We ran PBEsol on In4Nb3O16Ta (C2) and found that its volume per atom is 12.1 Å³/atom.

We ran r²SCAN+SOC on GaIr2SiY (P4/nmm) and found that its volume per atom is 17.1 Å³/atom.

When CaB2C2 (I4/mcm) is calculated with PBEsol, the volume per atom is 10.3 Å³/atom.

We ran PET-OMAD-S (machine-learned potential) on Ag4AlGa3Se8 (P1) and found that its volume per atom is 24.3 Å³/atom.